DFT results

PBEsol ΔSCF on HSE06 geometries run on a-ZrO2 on a-Al2O3, O atom (bonded to 3 Zr at 2.08 to 2.31 Å; 5.2 Å from the defect's centre; 4.5 Å into the amorphous ZrO2 from the interface) at an O vacancy (charge +1; spin moment 1 μB; 1.7 Å into the amorphous ZrO2 from the interface) in a stack (remark: atoms' shifts narrowly missed their lab check; one small model of the interface; the mean of any spin-split line; includes a wider rearrangement of the stack; the carrier is trapped on other atoms nearby) finished: ΔEB(O 1s) relative to the same atom in the defect-free system = 0.54 eV
ωB97M-V//ωB97X-D3(BJ) run on gas-phase dissociative ionization e⁻ + ZrEtCl → ZrCl + C2H5⁺ + 2 e⁻ (remark: not checked against measurements; a ground state's spin is unsure) finished: 0 K thermochemical threshold energy = 10.96 eV
rev-vdW-DF2 run on Si2H6 adsorbed on Si-terminated tetragonal MoSi2(112) precovered with 16.9 Si per nm², 1.24 nm² cell (remark: the surface itself rearranges; the layer rearranges into a lower form than its reference; the layer has a lower arrangement that the search missed) finished: longest intra-adsorbate Si-H bond length = 1.50 Å, Si–Si bond length in the adsorbate = 2.35 Å
HSE06 on r2SCAN+rVV10 geometries run on non-polar orthorhombic (Pbcn) HfO2, clamped to the polar phase's (011) plane at +3% biaxial strain, in its own lowest orientation (remark: not checked against measurements) finished: HOMO offset relative to the polar Pca2_1 film, with levels aligned at the anions = -0.24 eV, CBO with respect to the polar Pca21 film, aligned at the anions = -0.12 eV
one-shot HSE06 on r2SCAN+rVV10 orbitals and geometries run on free-standing fluorite (Fm-3m) CeO2(110) slab with 8 cation layers, NH-for-O exchange at a coverage of 2 per 42 Å² on each surface (remark: not checked against measurements; sensitive to the arrangement of H; one-shot gaps come out too wide in this compound; the k-mesh can miss a band edge) finished: electron affinity (EA) based on the bulk conduction band edge, averaged over the top and bottom surfaces = 1.61 eV
r2SCAN-D4/SMD//B3LYP-D4 run on HF2⁻-induced rupture of the Si–C bond of Si(OH)3-CH2SiH3 (a molecular model of SiC or SiCO) in aqueous media, no further explicit waters, etchant at 1 mol/L, associative path (remark: this method missed its lab check; B3LYP-D4 and ωB97M-V disagree, so the saddle may be misplaced; with so few waters the separated reactants lie too high, so the etchant seems too reactive) finished: ΔG‡ at 25 °C (maximum rise in G from the reactants or any prior minimum) = 117.3 kJ mol⁻¹, log10 of the per-bond transition state theory rate in s⁻¹ at 25 °C in 1 M etchant = -7.8
LDA on r2SCAN+rVV10 geometries run on O vacancy paired with La replacing Hf at a head-to-tail 90° domain wall parallel to (011) in the ferroelectric o-phase (Pca21) of HfO2, a twin that exchanges b and c, by the operation (a,c,b), charge +1, defect at (0, 0, 0) and (0.25, -0.25, -0.25) of the non-polar parent's cell, 3-fold O site, one defect per 74 Å² of wall, wall moving with oxygen staying in its cation tetrahedron (remark: not checked against measurements; the periodic cell distorts the wall's potential step; the wall slides freely from some places; only estimated from the clean wall's barrier; uncorrected for its images' field, which can attract the wall) finished: overall activation energy for the domain wall to cross the defect, easier direction = 0.784 eV, overall energy barrier for the domain wall to pass the defect, harder direction = 0.786 eV
r2SCAN+rVV10 run on Sn on S's site in free-standing monolayer 2H-MoS2 (remark: such values missed their lab check) finished: (0/1-) defect level above the top of the valence band = 1.34 eV, (0/1-) defect level below the bottom of the conduction band = 0.43 eV, vacuum-referenced (0/-1) charge transition level = -4.82 eV, (1-/2-) defect level above the top of the valence band = 2.28 eV, (1-/2-) defect level below the bottom of the conduction band = -0.51 eV, vacuum-referenced (-1/-2) charge transition level = -3.88 eV
ωB97M-V//PBE0-D3(BJ) run on gas-phase reaction SiHCl3 + NH3 → SiHCl2(NH2) + HCl (remark: not checked against measurements; the barrier from the reactants' complex may be much higher) finished: apparent enthalpy barrier of the single step at 298 K, relative to infinitely separated reactants = 53.4 kJ mol⁻¹, ΔG‡ (298 K, 1 bar), one step, relative to separated reactants = 96 kJ mol⁻¹, ΔG‡ (500 K, 1 bar), one step, relative to separated reactants = 126 kJ mol⁻¹, ΔG‡ (700 K, 1 bar), one step, relative to separated reactants = 156 kJ mol⁻¹
r2SCAN+rVV10 run on H-terminated Si(001)-(2×1) apart from the reaction site, with one Ge atom in the nearest equivalent top-layer site not bonded to the reaction site, reaction Ge2H6(g) → GeH3* + GeH3* (dissociative adsorption) at the two atoms of one dimer (bare Si and bare Si), surface supercell of 2.36 nm² (remark: not checked against measurements) finished: energy of adsorption before reaction, with negative values for bound states = -0.53 eV, product energy referenced to the separated reactants = -2.68 eV
r²SCAN run on interstitial O in a non-crystalline In-Ga-Zn mixed oxide (In:Ga:Zn = 5:1:3 by moles of metal), site-averaged (remark: a learned potential made the glass; not checked against measurements, and a related check on crystals missed) finished: (0/2-) defect level above the top of the valence band = 0.47 eV
PBEsol ΔSCF on r2SCAN+rVV10 geometries run on TaN(100) (cubic, clean, distorted), surface Ta atom (bonded to 5 N, and to Cl of the adsorbate; 0.5 Å below the adsorbate-free surface's top heavy atom) beside reacted HCl (split into Cl (on Ta) and H (on Ta)), θ = 0.65 nm⁻² (remark: its lab check passed, but had no case like this; the thin slab distorts; the surface is metastable, as it has a lower form; the slab is probably too thin, so it may be 0.4 eV off; its calibration, in a metal, may not carry over; other products may be lower) finished: Ta 4f7/2 BE (vs. EF, one-point calibration to experiment) = 23.92 eV
rev-vdW-DF2 run on θ-CuAl2(001) slab with one N atom substituted at the Cu site 3.5 Å below its Al-terminated surface, N shifts off the site during geometry optimization (remark: this method missed its lab check on pure metals; metastable, as the impurity lies lower away from the site) finished: ΔE_sub (N from NH3(g) − 3/2 H2(g), Cu to Cu(s)) = 1.01 eV
LAK + Landauer transport run on Ni replacing Al at an asymmetric grain boundary of CsCl-type NiAl (Σ = 75, boundary planes (3 -4 0) and (2 -11 10), misorientation angle 52.2°), antisite coverage 1.63 atoms/nm², most stable arrangement identified (remark: the same calculation in r2SCAN missed its lab check on pure metals' clean boundaries; includes any change in the boundary's own structure; may depend on the cell's size; may not be converged) finished: increase in resistance-area product over the clean boundary = 0.031 fΩ m²
LC-ωPBE-D3(BJ)/SMD//B3LYP-D4 run on Y–O bond cleavage by F⁻ in the yttrium silicate cluster model Y(OH)2(H2O)-OSi(OH)3 in aqueous solution, 3 additional explicit waters, etchant concentration 1 mol/L, via initial coordination of the entering group to the metal (remark: this method missed its lab check; in ωB97M-V/SMD it lies below a neighboring minimum, so is no barrier from that side; the vibrations don't confirm a saddle; includes the metal's uptake of water; the metal may hold too few waters; forms with a further bridge, which can be much lower, were left out) finished: Gibbs energy ΔG of the Y–O bond-breaking transition state TS3 at 25 °C referenced to infinitely separated reactants = -10.8 kJ mol⁻¹
LAK on r2SCAN geometries run on In2O3 in the amorphous state, In atom (bonded to 6 O; 2.72 Å from the defect) (the lower in coupling of 2 such) at interstitial H (charge +1; as a hydroxyl; nearest metals In at 2.7 Å, In at 2.7 Å, In at 2.7 Å, In at 2.8 Å and In at 2.9 Å) (remark: such values missed their lab check, which had only other elements; a learned potential made the glass; the sign means little, as η is near 1) finished: ¹¹⁵In C_Q = -165 MHz
r2SCAN molecular dynamics run on bare MgO(100) slab, one impact of a neutral 35 eV Ar atom, incident along the normal, on a line that passes 1.09 Å from O at the top and 1.11 Å from Mg at the top, slab at 0 K (remark: the total energy wasn't well conserved; one trajectory, not a mean) finished: maximum recoil energy Er,max of Mg slab atoms = 9.16 eV, maximum recoil energy Er,max of O slab atoms = 6.39 eV
RPA@PBEsol//r2SCAN+rVV10 run on HCl on free-standing single-layer h-BN, non-dissociative adsorption, θ = 0.74 nm⁻² (remark: not checked against measurements) finished: Ead (negative values indicate attraction to the surface) = -0.11 eV
r2SCAN+rVV10 run on clean Cu(111), reaction SiH2I2 → SiH2I* + I* at a full inhibitor layer of aniline (bound by aniline → C6H6N* + ½ H2; 5.4 per nm²), supercell area of 1.48 nm² (remark: not checked against measurements; from a constrained structure, not a true saddle) finished: ETS relative to the separated reactants = 3.00 eV, activation barrier from the adsorbed state = 3.30 eV
r²SCAN run on amorphous In-Ga-O with In:Ga = 1:1, Ga atom (bonded to 4 O at 1.83 to 1.89 Å), quenched structure 4, no defects (remark: such values missed their lab check; a learned potential made the glass) finished: ⁷¹Ga quadrupole coupling constant (C_Q) = -19.0 MHz, quadrupolar asymmetry parameter ηQ = 0.59
LC-ωPBE-D3(BJ)/SMD//B3LYP-D4 run on the aqueous reaction CH3C(O)OOH + Si(OH)3(CH2SiH3) → CH3COOH + Si(OH)3(OCH2SiH3), undissociated molecules at 1 mol/L in pure water, no explicit solvent (remark: checked against only a few measurements) finished: ΔG_rxn at 25 °C = -308.1 kJ mol⁻¹
ωB97M(2)//PBE0-D3(BJ) run on the gas-phase reaction SiH2(CH3)2 → SiHCH3 + CH4 (remark: not checked against measurements) finished: 298 K enthalpy of reaction = 222.7 kJ mol⁻¹
ωB97X-D3(BJ) run on gas-phase H2 activation by RhCl(CO) through oxidative addition to yield RhH2Cl(CO) (remark: spin-contaminated) finished: entropy change from separated reactants to the transition state on the singlet potential energy surface at 298 K and 1 bar = -44.0 J/(mol K), zero-point energy of the singlet transition state relative to the separated reactants = 0.9 kJ mol⁻¹
transition-state theory on optB88-vdW//r2SCAN+rVV10 run on disordered RuO2 adlayer on Ru(0001) with surface OH coverage of 3.8 per nm² (model of native RuOx on Ru), reaction O-[C3H9Si]* + Ru(EtCp)2 → O-Ru(EtCp)* + [C3H9Si]EtCp (Ru(EtCp)2 = bis(ethylcyclopentadienyl)ruthenium) at a full inhibitor layer of (dimethylamino)trimethylsilane (bound by SiMe3(NMe2) + H* → SiC3H9* + C2H7N; 2.5 per nm²), 1.57 nm² periodic slab, gas held at 10 Pa (remark: not checked against measurements; from a constrained structure, not a true saddle; its electronic state is in doubt; one patch of a glass that a learned potential made; with estimated vibrations) finished: log10 of the rate constant from the adsorbed state in s⁻¹ at 250 °C = -29.1